Simulation summary

Within r2SCAN+U, W7PoO24 in P-1 is found to have a ρ of 7.42 g/cm^3 and an energy above the lowest-energy combination of other phases of 53 meV/atom.

SnB₃O₆ in Pa-3 was studied in GGA-PBEsol, where its ρ equals 2.72 g/cm^3 and its energy above the lowest-energy combination of other phases equals 121 meV/atom.

Within r2SCAN+rVV10, CsCl-type ScCu (non-spin-polarized) is found to have a ρ of 5.37 g/cm^3, a cohesion energy of 4.43 eV atom⁻¹ and a D(EF) of 0.61 per eV per atom.

Within r²SCAN, Hf₃GeSe₇ in P-3 is found to have a ρ of 6.78 g/cm^3, an energy above the lowest-energy combination of other phases of 44 meV/atom and a cohesion energy of 4.97 eV atom⁻¹.

FeSi₆P₄ in P1 was studied in r²SCAN, where its ρ equals 3.16 g/cm^3, its energy above the lowest-energy combination of other phases equals 115 meV/atom and its cohesion energy equals 4.30 eV atom⁻¹.

La₂Ni₂O₅ in C2/c was studied in r2SCAN+U, where its ρ equals 6.89 g/cm^3 and its energy above the lowest-energy combination of other phases equals 92 meV/atom.

Within r²SCAN, Nb₃Ir₅ in Fmm2 is found to have a ρ of 16.72 g/cm^3, an energy above the lowest-energy combination of other phases of 0 meV/atom, a cohesion energy of 7.50 eV atom⁻¹ and a D(EF) of 0.37 per eV per atom.

Within r²SCAN, Ir3O8 in R-3 is found to have a ρ of 9.98 g/cm^3, an energy above the lowest-energy combination of other phases of 156 meV/atom, a cohesion energy of 4.63 eV atom⁻¹ and a D(EF) of 0.50 per eV per atom.

Within r2SCAN+rVV10, BiIF₂ in P3m1 is found to have a ρ of 6.72 g/cm^3 and a cohesion energy of 3.26 eV atom⁻¹.

YTa₄C₅ in I4/m was studied in r²SCAN, where its ρ equals 12.27 g/cm^3, its energy above the lowest-energy combination of other phases equals 55 meV/atom, its cohesion energy equals 8.02 eV atom⁻¹ and its D(EF) equals 0.26 per eV per atom.

Experimentally, Ti2N (P42/mnm) has a density of 4.913 g/cm³ (X-ray density). Within r²SCAN, δ′-dititanium nitride is found to have a ρ of 4.83 g/cm^3, an energy above the lowest-energy combination of other phases of 16 meV/atom, a cohesion energy of 6.16 eV atom⁻¹ and a D(EF) of 0.41 per eV per atom.

Within r²SCAN, BaLaScOsSiO₃ in Pbcm is found to have a ρ of 7.08 g/cm^3, an energy above the lowest-energy combination of other phases of 101 meV/atom, a cohesion energy of 6.41 eV atom⁻¹ and a D(EF) of 0.21 per eV per atom.

Within r²SCAN, Au₂Hf₃Zr₄N₆ in I4mm is found to have a ρ of 10.78 g/cm^3, an energy above the lowest-energy combination of other phases of 189 meV/atom, a cohesion energy of 6.68 eV atom⁻¹ and a D(EF) of 0.41 per eV per atom.

NiAgCd₂ in Fm-3m was studied in r²SCAN, where its ρ equals 9.74 g/cm^3, its energy above the lowest-energy combination of other phases equals 107 meV/atom, its cohesion energy equals 2.35 eV atom⁻¹ and its D(EF) equals 0.41 per eV per atom.

LiGaAl₂O₂N₂ in Pmc2₁ was studied in HSE, where its ρ equals 3.77 g/cm^3.

Within r2SCAN+rVV10, KTi3Sb4Te in P6/mmm is found to have a ρ of 5.34 g/cm^3, an energy above the lowest-energy combination of other phases of 152 meV/atom, a cohesion energy of 3.78 eV atom⁻¹ and a D(EF) of 0.38 per eV per atom.

Within r²SCAN, CuHf₃S₆ in P31m is found to have a ρ of 6.34 g/cm^3, an energy above the lowest-energy combination of other phases of 61 meV/atom, a cohesion energy of 5.63 eV atom⁻¹ and a D(EF) of 0.35 per eV per atom.

Within r²SCAN, WTc₃C₂ in P6₃/mmc is found to have a ρ of 12.02 g/cm^3, an energy above the lowest-energy combination of other phases of 47 meV/atom, a cohesion energy of 7.05 eV atom⁻¹ and a D(EF) of 0.48 per eV per atom.

Within r²SCAN, Zr₅O₂N₅ in C2/m is found to have a ρ of 6.45 g/cm^3, an energy above the lowest-energy combination of other phases of 58 meV/atom, a cohesion energy of 7.11 eV atom⁻¹ and a D(EF) of 0.09 per eV per atom.

Within r²SCAN, Zr36Ni11BiN12 in Pm is found to have a ρ of 7.14 g/cm^3, an energy above the lowest-energy combination of other phases of 117 meV/atom, a cohesion energy of 6.19 eV atom⁻¹ and a D(EF) of 0.56 per eV per atom.

Within r²SCAN, Sc₂ZrGe₃ in Cmcm is found to have a ρ of 5.82 g/cm^3, an energy above the lowest-energy combination of other phases of 2 meV/atom, a cohesion energy of 5.12 eV atom⁻¹ and a D(EF) of 0.41 per eV per atom.

Sr₉Lu₃ScGa₂O₁₈ in P-3 was studied in r²SCAN, where its ρ equals 6.33 g/cm^3, its energy above the lowest-energy combination of other phases equals 25 meV/atom and its cohesion energy equals 5.86 eV atom⁻¹.

Ca₂NiCl₂ in P-3m1 was studied in r2SCAN+rVV10, where its ρ equals 2.76 g/cm^3 and its cohesion energy equals 3.79 eV atom⁻¹.

MnAs2 in Pa-3 was studied in r²SCAN, where its ρ equals 6.10 g/cm^3, its energy above the lowest-energy combination of other phases equals 45 meV/atom, its cohesion energy equals 3.24 eV atom⁻¹ and its D(EF) equals 0.17 per eV per atom.

gallium vanadate (GaVO₄) in P-1 was studied in r²SCAN, where its ρ equals 4.08 g/cm^3, its energy above the lowest-energy combination of other phases equals -20 meV/atom and its cohesion energy equals 5.48 eV atom⁻¹.

Within r²SCAN, LuSc₂WRu₄ in R-3m is found to have a ρ of 10.84 g/cm^3, an energy above the lowest-energy combination of other phases of -3 meV/atom, a cohesion energy of 6.19 eV atom⁻¹ and a D(EF) of 0.28 per eV per atom.

Within r²SCAN, Pm₃₀MgN₃₀S in R-3 is found to have a ρ of 7.75 g/cm^3 and an energy above the lowest-energy combination of other phases of 33 meV/atom.

Li2FeAlO4 in P2/m was studied in r2SCAN+U, where its ρ equals 3.88 g/cm^3 and its energy above the lowest-energy combination of other phases equals 33 meV/atom.

La8CoNi3 in Pm was studied in r2SCAN+rVV10, where its ρ equals 7.11 g/cm^3, its energy above the lowest-energy combination of other phases equals 10 meV/atom, its cohesion energy equals 4.62 eV atom⁻¹ and its D(EF) equals 0.91 per eV per atom.

Within r²SCAN, Lu2Zn4ThO4S5 in I-4m2 is found to have a ρ of 6.04 g/cm^3, an energy above the lowest-energy combination of other phases of 49 meV/atom and a cohesion energy of 5.20 eV atom⁻¹.

Within r²SCAN, PbMg2O4 in Fd-3m is found to have a ρ of 6.37 g/cm^3, an energy above the lowest-energy combination of other phases of -1 meV/atom and a cohesion energy of 4.64 eV atom⁻¹.

Mg2V4B10F in C2/m was studied in r²SCAN, where its ρ equals 4.23 g/cm^3, its energy above the lowest-energy combination of other phases equals 109 meV/atom, its cohesion energy equals 5.81 eV atom⁻¹ and its D(EF) equals 0.32 per eV per atom.